r²SCAN on r²SCAN+rVV10 geometries run on Cu(111) (clean surface), O atom (bonded to 3 Cu of the surface; one of 2 alike) of the adsorbed product of the step O2 → O* + O* (O2 dissociates at its O-O bond), coverage 1.14 per nm² (remark: the product may have lower forms) finished: atoms-in-molecules (AIM) charge on O in the ground state = -0.99 e, Bader charge on core-ionised O, counting the hole's positive charge = -0.72 e, adsorbate Bader electron gain in the core-hole state (overstates charge transfer) = 0.72
r²SCAN+rVV10 run on hydroxylated hexagonal La2O3(0001), with 10.0 OH per nm², reaction OH* + NH3 → NH2* + H2O (surface group's replacement), 1.20 nm² cell (remark: not checked against measurements) finished: reactant adsorption energy (negative if bound) = -0.61 eV, overall reaction energy at the best site found, separated reactants to separated products = 0.91 eV